DFT results

Task: estimate the r2SCAN+rVV10 result for Nb at the Ge position in thortveitite-type Sc₂Ge₂O₇ (1/6 substitution) (remark: doubtful: it includes the strain energy of another functional's geometry).
Answer: substitution energy E_sub -1.47 eV

Task: estimate the r2SCAN+SOC result for In at the Nb position in alpha-NbPd₃ (1/9 substitution) (remark: doubtful: it includes the strain energy of another functional's geometry).
Answer: substitution energy E_sub -0.19 eV

Task: estimate the DFT-r2SCAN result for Ta at the Ti position in HfTiSe₃Te in P2₁/m (1/4 substitution) (remark: doubtful: it includes the strain energy of another functional's geometry).
Answer: substitution energy E_sub 1.20 eV

Q: What does r2SCAN+SOC give for Nb substituting for Ti (site 1 of 2) in D024 TiPd3 in P63/mmc (1 in 12) (remark: doubtful: it includes the strain energy of another functional's geometry)?
A: The substitution energy E_sub is 1.05 eV.

Q: What does DFT-HSE06 give for N at the C position (site 1 of 2) in GeSi₁₁C₂ in R3m (1/6 substitution)?
A: The substitution energy E_sub is -1.11 eV.

Task: estimate the DFT-HSE06 result for Ru at the Si position in cubic CaSiO₃ perovskite in Pm3̄m (1/7 substitution) (remark: doubtful: it includes the strain energy of another functional's geometry).
Answer: substitution energy E_sub 6.12 eV

Task: estimate the DFT-PBEsol result for Nb at the Ti position in Cs₂Ag₂TiS₄ in P4₂/mcm (1/4 substitution).
Answer: substitution energy E_sub 2.08 eV

Task: estimate the DFT-HSE06 result for Se substituting for Sb (site 4 of 4) in In5Al3As4Sb4 in R3m (1 in 12) (remark: doubtful: it includes the strain energy of another functional's geometry).
Answer: substitution energy E_sub 0.03 eV

Q: What does DFT-r2SCAN give for Ga at the Al position (site 1 of 2) in defect chalcopyrite CdAl₂Se₄ in I4̄ (1/10 substitution)?
A: The substitution energy E_sub is 0.82 eV.

Q: What does DFT-HSE06 give for Sb at the Ru position in Ti₄RuAlN₂ in P6̄m2 (1/4 substitution) (remark: doubtful)?
A: The substitution energy E_sub is -0.47 eV.

Task: estimate the DFT-r2SCAN result for Te at the Sb position (next to 4 Al) in GaAl₃Sb₄ in Amm2 (1/16 substitution).
Answer: substitution energy E_sub 0.58 eV

Q: What does GAM give for P substituting for Se (site 1 of 3) in Hg5ZnS3Se3 in P3m1 (1 in 9)?
A: The substitution energy E_sub is 1.47 eV.

Q: What does DFT-r2SCAN give for Sr substituting for Ba in BaCu in R-3m (1 in 14)?
A: The substitution energy E_sub is -0.06 eV.

Task: estimate the DFT-r2SCAN result for Cd at the W position in omega-WB₂ (1/16 substitution).
Answer: substitution energy E_sub 4.17 eV

Q: What does r2SCAN+SOC give for As at the Sb position in Sc₄SbTe₃ in Cmmm (1/4 substitution) (remark: doubtful: it includes the strain energy of another functional's geometry)?
A: The substitution energy E_sub is -1.18 eV.

Q: What does DFT (LDA) give for Bi at the Pb position (site 4 of 4) in Pb₄SnS₃Se₂ in Imm2 (1/12 substitution)?
A: The substitution energy E_sub is 0.85 eV.

Task: estimate the DFT-PBEsol result for Al at the Hg position in BeHgS₂ in P4̄m2 (1/8 substitution).
Answer: substitution energy E_sub -0.73 eV

Task: estimate the DFT-r2SCAN result for Cd at the Sn position in α-SnS in Pnma (1/16 substitution).
Answer: substitution energy E_sub 0.11 eV

Q: What does GAM give for Cs at the Ba position in Ba₂CaF₆ in Immm (1/8 substitution) (remark: doubtful: it includes the strain energy of another functional's geometry)?
A: The substitution energy E_sub is 6.53 eV.

Task: estimate the DFT-HSE06 result for As at the S position (site 4 of 4) in Cd₄HgS₄Se in P1 (1/12 substitution) (remark: doubtful: it includes the strain energy of another functional's geometry).
Answer: substitution energy E_sub 2.22 eV

Task: estimate the MS0 result for Bi at the Se position (site 3 of 3) in MoSSe in P3m1 (1/12 substitution) (remark: doubtful: it includes the strain energy of another functional's geometry).
Answer: substitution energy E_sub 2.16 eV

Q: What does DFT-PBEsol give for Re substituting for Sr (9-fold site) in Ruddlesden–Popper Sr3Ti2O7 in I4/mmm (1 in 12)?
A: The substitution energy E_sub is 8.27 eV.

Task: estimate the HSE06+D3(BJ) result for Cl at the Se position (site 6 of 7) in Ti₂Pt₂SSe₇ in P3m1 (1/21 substitution) (remark: doubtful: a missing or small moment may come from starting with too little spin, or none).
Answer: substitution energy E_sub -0.51 eV

Task: estimate the DFT-PBEsol result for Cr at the Cd position in stannite Cu₂CdSiTe₄ (1/4 substitution).
Answer: substitution energy E_sub 1.55 eV

Q: What does DFT-PBEsol give for Si at the Ga position in Ca₃Ir₂Ga in R3̄c (1/4 substitution)?
A: The substitution energy E_sub is -0.60 eV.

Q: What does DFT-PBEsol give for Nb substituting for V (site 1 of 2) in CaV3Sb4 in Fmmm (1 in 12)?
A: The substitution energy E_sub is -0.03 eV.

Task: estimate the DFT-r2SCAN result for Cd substituting for W in WAl12 in Im-3 (1 in 4) (remark: doubtful).
Answer: substitution energy E_sub 2.28 eV

Task: estimate the DFT-HSE06 result for Nb substituting for Cu in Cu3N in Pm-3m (1 in 24) (remark: doubtful: the run may have ended in a false, metastable or unconverged electronic or spin state).
Answer: substitution energy E_sub 2.15 eV

Q: What does rev-vdW-DF2 give for Ag at the Cr position in A15 Cr₃Si (1/24 substitution) (remark: doubtful: it includes the strain energy of another functional's geometry)?
A: The substitution energy E_sub is 3.42 eV.

Q: What does DFT-HSE06 give for Pt at the Ag position in Au₆Ag₂Zn₃ in C2/m (1/6 substitution)?
A: The substitution energy E_sub is -0.52 eV.

Q: What does DFT-PBEsol give for vanadium at the Mn position in MnGaGe in P4/nmm (1/8 substitution)?
A: The substitution energy E_sub is -0.14 eV.

Task: estimate the DFT-r2SCAN result for Hg at the Zn position in stannite Cu₂ZnSnS₄ (1/4 substitution).
Answer: substitution energy E_sub 1.63 eV